DFT results

Within PBEsol, a neutral Cs interstitial in Cs2HgF6 [Fm-3m] (36-atom cell, from the pure elements) is found to have a defect formation enthalpy ΔHf of -4.59 eV. Within PET-OMat-S (machine-learned potential), a neutral tin self-interstitial in Ag₁₂InSn₃ [P4/mmm] (32-atom supercell, elemental reference states) is found to have a defect formation enthalpy ΔHf of 2.35 eV.